- low-density a-InGaZnO₄ (ρ = 4.75 g/cm³), O atom (bonded to 2 In, 1 Ga and 1 Zn at 1.99 to 2.30 Å), defect-free quenched configuration #1: LAK on r2SCAN geometries (remark: such values missed their lab check; a learned potential made the glass) C_Q(¹⁷O) 2.61 MHz